First-principles data

Q: What does DFT-r2SCAN give for a Zn atom (bonded to 4 O at 1.90 to 1.99 Å) in amorphous indium zinc oxide with an atomic In:Zn ratio of 2:1 (non-defective cell, melt-quench realization 7) (remark: such values missed their lab check; a learned potential made the glass)?
A: The electric quadrupole interaction constant C_Q(⁶⁷Zn) is 19.3 MHz and the electric field gradient asymmetry parameter is 0.43.

Task: estimate the r²SCAN+rVV10 on r²SCAN geometries result for one impact of a neutral 25 eV Ar atom on Cl-terminated Si(100)-(2×1) with 3.4 Cl per nm² replaced by F (normal incidence, aim point 0.1 Å from the highest-lying Si, line–atom distances 0.58 Å (F, 1.5 Å above top) and 0.10 Å (Si, at top), 0 K slab) (remark: not checked against measurements; one trajectory, not a mean).
Answer: lasting change in total energy on going from the undisturbed target and free incident particle to the relaxed target plus any departed particles at rest 3.27 eV

Q: What does rev-vdW-DF2 give for Ni(CO) adsorbed on Al-terminated Ni2Al3(10-11)?
A: The q<sub>Bader</sub>(ads) is -1.86 e, the adsorption-induced work function change at a coverage of one adsorbate per 1.21 nm² is 0.59 eV and the maximum harmonic vibrational wavenumber of the adsorbate is 1977 cm^-1.

Q: What does DFT-HSE06 give for interstitial ruthenium (Ru<sub>i</sub>) in cubic Al8 As7 Sb1 in F-43m, no. 216 (ordered alloy, elemental reference states for all atomic chemical potentials) (remark: a lower state may be missing; a hybrid suits this metal reservoir poorly; not checked against measurements)?
A: The ΔH<sub>f</sub> (E<sub>F</sub> = E<sub>VBM</sub> + E<sub>g</sub>/2) is 1.64 eV, the favored charge state for the Fermi level at the gap center is 0.00 e, the defect formation energy ΔH<sub>D</sub>,q (q = +2, E<sub>F</sub> = E<sub>V</sub>) is 0.52 eV, the defect formation energy ΔH<sub>D</sub>,q (q = +1, E<sub>F</sub> = E<sub>V</sub>) is 0.83 eV and the defect formation energy ΔH<sub>D</sub>,q (q = 0, E<sub>F</sub> = E<sub>V</sub>) is 1.64 eV.

Task: estimate the LAK ΔSCF on r²SCAN geometries result for a Mo atom (bonded to 2 O at 2.02 to 2.19 Å and 7 Mo at 2.55 to 3.16 Å; bonded to the added O; in the electrode's outer plane) at interstitial O (1.1 Å outside the electrode's outer plane) in a stack of amorphous Al2O3 between Mo(110) electrodes with 6.2 more O per nm² (remark: atoms' shifts narrowly missed their lab check; one small model of the interface; the stack has a lower, rebuilt form).
Answer: Mo 3d core-level shift relative to the same atom in the defect-free structure 0.16 eV

Task: estimate the DFT-HSE06 result for near-interface C_O plus H in an a-HfO<sub>2</sub>/a-In<sub>3</sub>GaZn<sub>2</sub>O<sub>8</sub> stack (0.5 Å into the a-In<sub>3</sub>GaZn<sub>2</sub>O<sub>8</sub> from interface 1) (remark: one site in one model).
Answer: net spin moment, q = +2 1 μ_B and peak single-atom spin from Hirshfeld population analysis, on C, in the +2 charge state 0.41 μ_B

Task: estimate the HSE06 on r²SCAN+rVV10 geometries result for Zn+Sn co-substituted rocksalt GaN (cation-site fractions: 12.5% Zn, 12.5% Sn) (0 GPa, Ga<sub>36</sub>Zn<sub>6</sub>Sn<sub>6</sub>N<sub>48</sub> quasirandom supercell, single configuration) (remark: this method missed its lab check).
Answer: computed bandgap energy (counting any defect levels) 1.53 eV

Task: estimate the HSE06 at r²SCAN's lattice result for a vacancy of Zr next to interstitial H in ZrSiO4 in I41/amd (charge -3, C1 symmetry).
Answer: length of the defect's H-O bond 0.971 angstrom and d(H···O) from the defect H to the closest acceptor it faces 2.156 angstrom

Q: What does DD-PBE0 on HSE06 geometries give for silicon-site manganese (Mn<sub>Si</sub>) in 3C-SiC (3C polytype, charge -2, spin 5/2, about Td symmetry, nucleus: C with 3 Si at 1.82 Å and 1 Mn at 2.06 Å, 2.06 Å from the atom with the most spin, mean of 4 alike)?
A: The carbon-13 contact hyperfine coupling is -6.66 MHz, the axial component b of the carbon-13 hyperfine tensor (A∥ = a + 2b) is 1.11 MHz and the Voronoi spin population of the atom is 0.044 electrons.

Task: estimate the optB88-vdW//rev-vdW-DF2 result for the reaction Pt(CH3)3(Cp)* + O* → Pt(CH3)3* + cyclo[CH(O)CHCHCHCH]* on Pt(111) (remark: the same calculation in rev-vdW-DF2 missed its lab check; only an estimate, as no saddle converged).
Answer: ΔE‡ from the separately adsorbed reactants 0.54 eV

Q: What does DFT-PBEsol give for substitutional Mo on the Al site at the Al<sub>3</sub>Sc(111)/Ru(0001) coincidence interface (Γ = 1/0.87 atoms/nm², 3:13 interface supercell, twisted by 16.1°, Ru lattice strained 2.7% and 2.7%) (remark: not checked against measurements; an idealized interface, with no sites tried inside the Ru)?
A: The segregation energy at the most stable site, relative to a substitutional site in bulk Al<sub>3</sub>Sc (negative = favorable segregation) is -0.15 eV.

Q: What does RPBE on rescaled PBEsol geometries give for the Ru solute atom at the (111) surface of cubic Ir in Fm-3m, no. 225 (Ru substituting for an edge Ir atom of the close-packed B-type step (triangular microfacet) on unreconstructed vicinal (332), terrace width 12.5 Å, one Ru per 8.1 Å of step)?
A: The atomic magnetic moment of ruthenium is 0.0 μ_B.

Q: What does RPBE + harmonic transition-state theory on rescaled r²SCAN geometries and vibrations give for interstitial argon diffusion in cubic Al1 Rh1 in Pm-3m, no. 221 (remark: not checked against measurements; the small cell strains the interstitial, raising its energy; the small cell strains the saddle, raising its energy; a lower path may have been missed; most of the impurity would be trapped at vacancies, so a measured diffusivity would be lower)?
A: The log10 diffusivity (m²/s, T = 100 °C) is -9.4, the log10 diffusivity (m²/s, T = 400 °C) is -8.4, the log10 diffusivity (m²/s, T = 800 °C) is -7.9, the diffusion activation energy Q (from the slope of the Arrhenius plot at 400 °C) is 0.17 eV and the base-10 logarithm of the Arrhenius prefactor for diffusion in m²/s at 400 °C is -7.1.

Task: estimate the DFT-r2SCAN result for polar orthorhombic (Pca21) HfO<sub>2</sub> with La on 12.5% of the cation sites and compensating vacancies on 3.12% of the O sites (single-domain (001) epitaxial film at +2% in-plane biaxial strain, single Hf<sub>28</sub>La<sub>4</sub>O<sub>62</sub> SQS, 1 ∥ long axis, 3 ∥ polarization defined relative to the fluorite phase) (remark: not checked against measurements; the polar phase is strongly distorted).
Answer: stiffness matrix element C11 225 GPa, stiffness matrix element C22 311 GPa, stiffness matrix element C33 337 GPa, stiffness matrix element C23 108 GPa, stiffness matrix element C13 79 GPa and stiffness matrix element C12 73 GPa

Task: estimate the DFT-PBEsol result for Bi at the Σ19 (331)[1-10] symmetric tilt grain boundary in fcc Cu (one solute atom per 1.11 nm²) (remark: only its sign in r2SCAN was checked against measurements).
Answer: change in ideal work of separation per segregant atom, Rice-Wang thermodynamic model, segregant at its most favourable site on either fracture surface (negative if embrittling) -2.06 eV

Task: estimate the rev-vdW-DF2 result for H adatom (single, isolated) on monolayer h-BN (remark: the same calculation in r2SCAN+rVV10 missed its lab check on barriers).
Answer: E<sub>a</sub> for hopping along the fast-diffusion direction 0.116 eV